{"formula": "monoclinic HgZnGaSb2", "sg": "P2/m", "xc": "PBE", "density ρ [g cm⁻³]": 7.205, "average distance from each atom to its closest neighbor [Å]": 2.880, "lattice parameter a [Å]": 4.436, "b-axis length [Å]": 4.248, "unit-cell edge length c [Å]": 7.407, "angle β between the conventional lattice vectors a and c [deg]": 107.0}
{"formula": "tetragonal InAl2PAs2", "sg": "I-4m2", "case": "at p = 2 GPa", "xc": "TPSS", "hole eff. mass (directional harmonic avg.) [m0]": 0.232}